CoRhScSi2 [I-4m2], neutral Rh on the Co site, cell size N_atoms = 25
functional: r²SCAN
density of states within about 0.4 eV of the Fermi level: 0.427 states/eV per atom

Y2TeSe [R3m], Br substituting for Se, 1 in 7
functional: r2SCAN+D3(BJ)+SOC
remark: doubtful
density of states within about 0.4 eV of the Fermi level: 0.452 states/eV per atom

MoV8Nb3 [P3m1], Ta-on-Nb substitution (next to 4 Nb and 12 V), substituted fraction x = 1/9
functional: PBEsol
density of states within about 0.4 eV of the Fermi level: 0.875 states/eV per atom

AuPdPtMg [Pmmm], neutral Pd on the Pt site, cell size N_atoms = 32
functional: r²SCAN
density of states within about 0.4 eV of the Fermi level: 0.534 states/eV per atom

Pt5PdFe2 [I4/mmm]
functional: PBEsol
remark: not the ground state
density of states within about 0.4 eV of the Fermi level: 1.109 states/eV per atom
spin polarisation near the Fermi level: -40.87 %
largest spin moment on one atom: 3.189 μB
magnetocrystalline anisotropy (positive for an easy axis): 0.390 meV/atom
magnetocrystalline anisotropy per volume (positive for an easy axis): 4.381 MJ/m³
orbital moment of the most magnetic element: 0.079 μB

BiTh [Imma], Sb-on-Bi substitution (next to 4 Bi and 8 Th), substituted fraction x = 1/16
functional: N12
density of states within about 0.4 eV of the Fermi level: 1.137 states/eV per atom

ordered ScPt5Si0.5Ge0.5 [I4/mmm]
functional: HSE06
density of states within about 0.4 eV of the Fermi level: 0.257 states/eV per atom

Mo5Ge3C [P63/mcm]
functional: HISS
density of states within about 0.4 eV of the Fermi level: 0.456 states/eV per atom

Zn4AuRh3 [Pmmm], Li-on-Zn substitution (next to 4 Au and 4 Rh), substituted fraction x = 1/16
functional: PBEsol
density of states within about 0.4 eV of the Fermi level: 0.418 states/eV per atom

Cu6Pt [R-3], neutral interstitial O, cell size N_atoms = 28
functional: HSE12s
density of states within about 0.4 eV of the Fermi level: 0.200 states/eV per atom

ordered Hf0.5Zr1.5N [P-3m1], neutral native Zr interstitial, cell size N_atoms = 36
functional: HSE06
density of states within about 0.4 eV of the Fermi level: 0.445 states/eV per atom

Al2CrTi3C2 [P3m1]
functional: PBEsol
density of states within about 0.4 eV of the Fermi level: 0.484 states/eV per atom